Simulation summary

According to PET-MAD-S 1.6+D3(BJ) (machine-learned potential), Cd2SeTe in #160 (-2% biaxial strain parallel to (0001)) has an elastic strain energy of 6.033 meV atom⁻¹ and a mean in-plane stress σ∥ (positive = tensile) of -1.556 GPa.
At the DFT-PBEsol level, high quartz (SiO2) (-0.75% biaxial strain parallel to (10-10)) shows an elastic strain energy of 1.039 meV atom⁻¹ and a mean in-plane stress σ∥ (positive = tensile) of -1.530 GPa.
At the DFT (LDA) level, Ga5AlN6 (gallium aluminum nitride) in #157 (+1.5% biaxial strain parallel to (0001)) shows an elastic strain energy of 6.888 meV atom⁻¹ and a mean in-plane stress σ∥ (positive = tensile) of 6.537 GPa.
According to MACE-MPA-0+D3(BJ) (machine-learned potential), As4S3Se3 in #8 (-1.5% biaxial strain parallel to (100)) has an elastic strain energy of 2.282 meV atom⁻¹ and a mean in-plane stress σ∥ (positive = tensile) of -1.073 GPa.
According to PET-OMat-S (machine-learned potential), NiAs-type MoN in #194 (+0.5% biaxial strain parallel to (0001)) has an elastic strain energy of 0.915 meV atom⁻¹ and a mean in-plane stress σ∥ (positive = tensile) of 2.890 GPa.
According to DFT-PBEsol, LiAlSn2O6 (lithium aluminum tin oxide) in #146 (-1.2% biaxial strain parallel to (0001)) has an elastic strain energy of 3.678 meV atom⁻¹ and a mean in-plane stress σ∥ (positive = tensile) of -4.339 GPa.
At the GFN1-xTB (tight binding) level, wurtzite AlAs (shear strain of +3% between the [0001] and [11-20] directions) shows an elastic strain energy of 1.355 meV atom⁻¹ and a τ of 0.667 GPa.
At the DFT (LDA) level, Zn5S2Se2Te in I-4m2 (+3% uniaxial strain along [001], other dimensions held) shows an elastic strain energy of 5.723 meV atom⁻¹ and a longitudinal stress in uniaxial tension (+) or compression (−) of 2.796 GPa.
At the DFT (LDA) level, MoSSe in #186 (+0.75% biaxial strain parallel to (0001)) shows an elastic strain energy of 1.515 meV atom⁻¹ and a mean in-plane stress σ∥ (positive = tensile) of 1.950 GPa.
According to PET-MAD-S 1.6 (machine-learned potential), SrPbTi2O6 in P4/mmm (-3% uniaxial strain along [001], other dimensions held) has an elastic strain energy of 12.10 meV atom⁻¹ and a longitudinal stress in uniaxial tension (+) or compression (−) of -11.34 GPa.
At the MACE-MPA-0 (machine-learned potential) level, MgZnSSe in #156 ((0001) plane strained biaxially by +2.4%, remaining dimensions unchanged) shows an elastic strain energy of 10.67 meV atom⁻¹ and a mean in-plane stress σ∥ (positive = tensile) of 2.872 GPa.
At the MACE-MPA-0 (machine-learned potential) level, AgCd2AlS4 (silver cadmium aluminum sulfide) in #31 (+2% biaxial strain parallel to (001)) shows an elastic strain energy of 5.274 meV atom⁻¹ and a mean in-plane stress σ∥ (positive = tensile) of 1.721 GPa.
At the rigid-ion Morse (force field) level, MgCoTi2O6 (magnesium cobalt titanium oxide) in #146 (uniaxial strain ε = +2.4% along [1-100]) shows an elastic strain energy of 4.493 meV atom⁻¹ and a longitudinal stress in uniaxial tension (+) or compression (−) of 5.576 GPa.
According to PET-OMAD-S (machine-learned potential), intermetallic AuAg12In3 in #47 (uniaxial strain ε = +0.8% along [010]) has an elastic strain energy of 0.245 meV atom⁻¹ and a longitudinal stress in uniaxial tension (+) or compression (−) of 0.573 GPa.
At the PET-MAD-S 1.6 (machine-learned potential) level, intermetallic MgCuZn in #74 ((001) plane strained biaxially by +1.6%, remaining dimensions unchanged) shows an elastic strain energy of 4.381 meV atom⁻¹ and a mean in-plane stress σ∥ (positive = tensile) of 2.852 GPa.
According to PET-OMAD-S (machine-learned potential), YScAlN3 (yttrium scandium aluminum nitride) in #44 (uniaxial strain ε = +2.4% along [001]) has an elastic strain energy of 7.233 meV atom⁻¹ and a longitudinal stress in uniaxial tension (+) or compression (−) of 8.178 GPa.
According to SevenNet-0 (machine-learned potential), SnSi7C8 in #6 (shear strain of +1.5% between the [010] and [100] directions) has an elastic strain energy of 0.847 meV atom⁻¹ and a τ of 1.612 GPa.
According to CHGNet 0.3.0 (machine-learned potential), Nb2InC MAX phase in P63/mmc (+0.75% biaxial strain in the (11-20) plane) has an elastic strain energy of 0.537 meV atom⁻¹ and a mean in-plane stress σ∥ (positive = tensile) of 0.840 GPa.
According to CHGNet 0.3.0 (machine-learned potential), cubic BP ([110] axis strained by -3%, remaining dimensions unchanged) has an elastic strain energy of 6.587 meV atom⁻¹ and a longitudinal stress in uniaxial tension (+) or compression (−) of -5.950 GPa.
At the DFT-PBEsol level, an atomically thin sheet of C (uniaxial strain of +2% in the sheet plane, transverse to the shortest primitive vector) shows an elastic strain energy of 9.906 meV atom⁻¹ and a uniaxial stress (tension positive) of 6.675 N/m.
According to DFT-PBE, an atomically thin sheet of BaPbSn2F8 (barium lead tin fluoride) (biaxially strained in plane by +1.5%) has an elastic strain energy of 1.796 meV atom⁻¹ and a mean normal membrane stress (tension positive) of 0.862 N/m.
At the DFT-PBEsol level, karrooite (MgTi2O5) in Cmcm (+6.75% shear strain between [010] and [001]) shows an elastic strain energy of 12.79 meV atom⁻¹ and a τ of 5.356 GPa.
At the DFT-PBE level, ilmenite-type NaNbO3 in #148 (uniaxial strain ε = +1% along [11-20]) shows an elastic strain energy of 0.565 meV atom⁻¹ and a longitudinal stress in uniaxial tension (+) or compression (−) of 1.385 GPa.
According to PET-OMat-S (machine-learned potential), intermetallic TiAl in #187 ((11-20) plane strained biaxially by +1.6%, remaining dimensions unchanged) has an elastic strain energy of 6.658 meV atom⁻¹ and a mean in-plane stress σ∥ (positive = tensile) of 3.885 GPa.
According to DFT-PBE, marcasite-type FeSe2 in Pnnm (-1% biaxial strain in the (010) plane) has an elastic strain energy of 3.351 meV atom⁻¹ and a mean in-plane stress σ∥ (positive = tensile) of -3.116 GPa.
At the MEAM (force field) level, L12 MnNi3 (+1% biaxial strain parallel to (111)) shows an elastic strain energy of 2.204 meV atom⁻¹ and a mean in-plane stress σ∥ (positive = tensile) of 3.052 GPa.
At the AM05 level, intermetallic MnBi in #194 ((0001) plane strained biaxially by +2.4%, remaining dimensions unchanged) (remark: doubtful) shows an elastic strain energy of 11.12 meV atom⁻¹.
At the MACE-MPA-0 (machine-learned potential) level, C54 TiSi2 in #70 (uniaxial strain ε = -1.5% along [001]) shows an elastic strain energy of 3.375 meV atom⁻¹ and a longitudinal stress in uniaxial tension (+) or compression (−) of -5.184 GPa.
According to vdW-DF2, YScN2 in P4/mmm (-1% uniaxial strain along [110]) has an elastic strain energy of 1.131 meV atom⁻¹ and a longitudinal stress in uniaxial tension (+) or compression (−) of -2.671 GPa.
At the DFT-PBE level, SiGe in P63mc (+3% shear strain between [11-20] and [1-100]) shows an elastic strain energy of 3.577 meV atom⁻¹ and a τ of 1.620 GPa.
According to MEAM (force field), intermetallic Mn3Fe3Ni4 in #123 (uniaxial strain ε = +3.6% along [110]) has an elastic strain energy of 3.800 meV atom⁻¹ and a longitudinal stress in uniaxial tension (+) or compression (−) of 3.021 GPa.
According to DFT-PBE, SrTiO3 (strontium titanium oxide) in #38 (uniaxial strain ε = -3% along [001]) has an elastic strain energy of 7.575 meV atom⁻¹ and a longitudinal stress in uniaxial tension (+) or compression (−) of -6.704 GPa.